We ran r2SCAN ΔSCF on r2SCAN+rVV10 geometries on a surface O atom (bonded to H and Si, and to B of the adsorbate; donating an H bond to O; 0.2 Å below the adsorbate-free surface's top heavy atom) beside intact adsorbed BCl3 on amorphous SiO2 surface with OH at an areal density of 4.1 nm⁻² (coverage 0.69 per nm²) (remark: its lab check passed, but had no case like this; one small patch, and a learned potential made the glass; the surface is metastable, as it has a lower form) and found that its O 1s core-level binding energy (CLBE, from the surface's pre-adsorption vacuum level, aligned to one measured peak) is 539.69 eV, its E_B(O 1s) − E_B(substrate O 1s) is 1.48 eV, its initial-state term of ΔE_B(O 1s) relative to the substrate line is 1.44 eV and its final-state component of the O 1s CLS (referenced to the substrate line) is 0.04 eV.